{"formula": "Al1 N1", "case": "vacancy–Be defect pair (V_N–Be_Al), charge -1, spin 1/2, about Cs symmetry, nucleus: Al with 3 N at 1.92 to 1.96 Å, 2.98 Å from the atom with the most spin, mean of 2 alike", "xc": "DD-PBE0 on HSE06 geometries", "remark": "the isotropic part lacks core polarization", "isotropic ²⁷Al hyperfine coupling a [MHz]": 86.1, "axial ²⁷Al hyperfine coupling b (A∥ = a + 2b) [MHz]": 14.0}
{"formula": "alpha-Al2O3", "sg": "R-3c", "case": "Nb on Al's site, charge +1, spin 1/2, about C1 symmetry, nucleus: Al with 6 O at 1.82 to 2.01 Å, 2.87 Å from the atom with the most spin", "xc": "r2SCAN on HSE06 geometries", "remark": "the isotropic part lacks core polarization", "isotropic ²⁷Al hyperfine coupling a [MHz]": 14.8, "axial ²⁷Al hyperfine coupling b (A∥ = a + 2b) [MHz]": 0.69}
{"formula": "HfZrO4", "sg": "Pc", "case": "Al on Hf's site next to N on O's site, polar orthorhombic phase, Hf and Zr in alternate (001) planes, charge +3, spin 1/2, on the O site with 2 Hf and 1 Zr at a mean 2.11 Å, about C1 symmetry, nucleus: Al with 4 O at 1.79 to 1.89 Å, 1 N at 1.94 Å, 1 Hf at 2.91 Å and 1 Zr at 2.93 Å, part of the defect, 1.94 Å from the atom with the most spin", "xc": "DD-PBE0 on HSE06 geometries", "remark": "the isotropic part lacks core polarization", "isotropic ²⁷Al hyperfine coupling a [MHz]": 33.9, "axial ²⁷Al hyperfine coupling b (A∥ = a + 2b) [MHz]": 5.20}
{"formula": "hexagonal La₂O₃", "sg": "P3̄m1, #164", "case": "Y–Al defect pair (Y_La–Al_La), charge -1, spin 1/2, about Cs symmetry, nucleus: Al with 4 O at 1.78 to 1.82 Å, 1 Y at 3.19 Å and 2 La at 3.24 Å, part of the defect, 3.19 Å from the atom with the most spin", "xc": "DD-PBE0 on HSE06 geometries", "remark": "the isotropic part lacks core polarization", "isotropic ²⁷Al hyperfine coupling a [MHz]": 17.0, "axial ²⁷Al hyperfine coupling b (A∥ = a + 2b) [MHz]": 0.44}
{"formula": "C", "sg": "Fd3̄m, #227", "case": "N–Al defect pair (N_C–Al_C), charge -1, spin 1/2, about Cs symmetry, nucleus: Al with 1 N at 1.71 Å and 3 C at 1.78 to 1.80 Å, part of the defect, 2.64 Å from the atom with the most spin", "xc": "HSE06", "remark": "the isotropic part lacks core polarization", "isotropic ²⁷Al hyperfine coupling a [MHz]": -3.00, "axial ²⁷Al hyperfine coupling b (A∥ = a + 2b) [MHz]": 0.76}